DFT results

When a (211)-oriented Ni4CuSe8 surface [F-43m, no. 216] is calculated with r2SCAN, the surface energy is 0.50 J m-2.
We ran r2SCAN on a (10-10)-oriented wurtzite ZnS surface and found that its surface energy is 0.50 J m-2.
When a (011)-oriented GaSr2 surface [Pnma, no. 62] is calculated with r2SCAN+rVV10, the surface energy is 0.65 J m-2.
We ran r2SCAN+rVV10 on a (211)-oriented RuTa8 surface [I4/mmm, no. 139] and found that its surface energy is 3.29 J m-2.